Calculated properties

| Crystal | Symmetry | Case | Method | Remark | Result |
|---|---|---|---|---|---|
| Sc2MoO6 | I-42m | - | hybrid DFT (HSE06) | - | energy of formation -2.92 eV/atom |
| tetragonal TaCo8 | I4/mmm | in the ferromagnetic phase | optPBE-vdW | - | density of states within about 0.4 eV of the Fermi level 1.229 states/eV per atom; spin polarisation near the Fermi level -50.20 %; largest spin moment on one atom 1.299 μB |
| tetragonal BaLaTi2N5 | P4/mmm | - | BEEF-vdW | - | volume 14.6 Å³/atom |
| orthorhombic In5GaN4Sb2 | Pmm2 | - | DFT (LDA) | - | energy of formation -0.22 eV/atom |
| Fe3B | I-42m | - | hybrid DFT (HSE06) | - | net moment 2.06 μB/atom |
| tetragonal ZrPt2Si3 | I4/mmm | - | DFT (r2SCAN) | - | density of states within about 0.4 eV of the Fermi level 0.314 states/eV per atom |
| α-sodium monouranate | - | - | DD-RSH-CAM | - | calculated smallest direct gap 6.050 eV |
| tetragonal MgAu5Ag2 | I4/mmm | biaxially strained by -1.5% in the (100) plane | DFT (PBEsol) | - | volume 16.7 Å³/atom |
| rhombohedral LiScZr2O6 | R3 | - | SevenNet-0+D3(BJ) (machine-learned potential) | - | shear modulus (Hill average) 62.85 GPa; Young's modulus (Hill average) 161.2 GPa; elastic constant C11 217.3 GPa; elastic constant C12 95.64 GPa; elastic constant C13 78.26 GPa; elastic constant C33 181.2 GPa |
| HfTaMo2Ge2 | P4mm | - | hybrid DFT (HSE06) | doubtful: the cell is unstable against strain in DFT | elastic constant C11 202.1 GPa; elastic constant C12 258.8 GPa; elastic constant C13 132.2 GPa; elastic constant C33 392.4 GPa; elastic constant C44 78.18 GPa |
| rhombohedral FeZnPb2O6 | R3 | - | SOGGA | - | density of states within about 0.2 eV of the Fermi level 0.247 states/eV per atom; spin polarisation near the Fermi level -38.17 %; largest spin moment on one atom 3.701 μB |
| CeGd2In3 | P4/mmm | - | PET-OMat-S (machine-learned potential) | - | lowest optical phonon at the zone centre (negative if imaginary) 54.34 cm⁻¹ |